{"formula": "a-InGaZnO4 (low density, 5.53 g/cc)", "case": "O atom (bonded to 2 In, 1 Ga and 1 Zn; 3.98 Å from the defect) at interstitial H (charge -1; as a hydroxyl; nearest metals In at 2.6 Å, Ga at 2.6 Å, Ga at 3.1 Å, In at 3.3 Å and Ga at 3.4 Å)", "xc": "LAK on r²SCAN geometries", "remark": "such values missed their lab check; a learned potential made the glass; metals trap two of the electrons, and in HSE06 such forms are almost never as stable as charge +1", "¹⁷O NMR quadrupolar coupling parameter C_Q [MHz]": -2.13}